Calculated properties

clean (100)-oriented MgO surface, surface Mg atom (bonded to 5 O, and to N of the adsorbate; 0.1 Å above the adsorbate-free surface's top heavy atom; Mg-O 2.03 to 2.31 Å, Mg-adsorbate N 2.45 Å) beside intact adsorbed W(NtBu)2(NMe2)2, θ = 0.57 nm⁻²
functional: HSE06 ΔSCF on r2SCAN+rVV10 geometries
remark: its lab check passed, but had no case like this
EB(Mg 2p3/2) − EB(substrate Mg 2p3/2): 0.68 eV